Computed values

We ran r²SCAN+rVV10 on triclinic La₁₀Os₂Br₁₅ (P1̄) and found that its mean Bader charge (La) is 1.60 e, its mean Bader charge (Os) is -2.43 e and its mean Bader charge (Br) is -0.74 e.

When monoclinic CsRb₂GaO₃ (C2/m) is calculated with r²SCAN, the mean Bader charge (Cs) is 0.81 e, the mean Bader charge (Rb) is 0.82 e, the mean Bader charge (Ga) is 1.78 e and the mean Bader charge (O) is -1.41 e.

When hexagonal CaYPt (P6̄2m) is calculated with r²SCAN, the mean Bader charge (Ca) is 1.32 e, the mean Bader charge (Y) is 1.43 e and the mean Bader charge (Pt) is -2.75 e.

We ran r²SCAN on orthorhombic Mg₈Pd₂Pt (Immm) and found that its mean Bader charge (Mg) is 1.47 e, its mean Bader charge (Pd) is -3.63 e and its mean Bader charge (Pt) is -4.47 e.

We ran r²SCAN on tetragonal HfFe₄Zn₈ (I4/mmm) and found that its mean Bader charge (Hf) is 1.56 e, its mean Bader charge (Fe) is -0.07 e and its mean Bader charge (Zn) is -0.16 e.

When tetragonal Sr₂RhAu₃Ge₄ (P4̄m2) is calculated with r²SCAN, the mean Bader charge (Sr) is 1.44 e, the mean Bader charge (Rh) is -0.57 e, the mean Bader charge (Au) is -0.91 e and the mean Bader charge (Ge) is 0.10 e.

We ran r²SCAN on monoclinic Zn₃Ga₇ (C2/m) and found that its mean Bader charge (Zn) is 0.10 e and its mean Bader charge (Ga) is -0.04 e.

We ran r²SCAN+rVV10 on triclinic C₁₀H₁₀HgI₂N₄ (P1̄) and found that its mean Bader charge (Hg) is 0.62 e, its mean Bader charge (C) is 0.29 e, its mean Bader charge (N) is -0.93 e, its mean Bader charge (H) is 0.09 e and its mean Bader charge (I) is -0.37 e.

We ran r²SCAN on orthorhombic Ir₃Au₂In₈ (Cmmm) and found that its mean Bader charge (Ir) is -1.13 e, its mean Bader charge (Au) is -1.05 e and its mean Bader charge (In) is 0.68 e.

We ran r²SCAN on tetragonal Sc₅Cu₄In (P4/mmm) and found that its mean Bader charge (Sc) is 1.47 e, its mean Bader charge (Cu) is -1.53 e and its mean Bader charge (In) is -1.25 e.

We ran r²SCAN+U on trigonal SrCoPuO₆ (P3̄1c) and found that its mean Bader charge (Sr) is 1.70 e, its mean Bader charge (Co) is 1.51 e, its mean Bader charge (Pu) is 2.73 e and its mean Bader charge (O) is -0.99 e.

We ran r²SCAN on monoclinic Y₂ZnPdO₆ (P2₁/c) and found that its mean Bader charge (Y) is 2.25 e, its mean Bader charge (Zn) is 1.38 e, its mean Bader charge (Pd) is 1.42 e and its mean Bader charge (O) is -1.22 e.

We ran r²SCAN on SrAl2S4 (Cccm) and found that its mean Bader charge (Sr) is 1.60 e, its mean Bader charge (Al) is 2.35 e and its mean Bader charge (S) is -1.58 e.

We ran r²SCAN on orthorhombic Sc₃Mg₂Rh (Cmmm) and found that its mean Bader charge (Sc) is 1.23 e, its mean Bader charge (Mg) is -0.14 e and its mean Bader charge (Rh) is -3.41 e.

When Na5CeO5 (C2/m) is calculated with r²SCAN, the mean Bader charge (Na) is 0.85 e, the mean Bader charge (Ce) is 2.27 e and the mean Bader charge (O) is -1.31 e.

We ran r²SCAN+rVV10 on orthorhombic Cs₂ZrSb₂ (Ibam) and found that its mean Bader charge (Cs) is 0.74 e, its mean Bader charge (Zr) is 1.52 e and its mean Bader charge (Sb) is -1.49 e.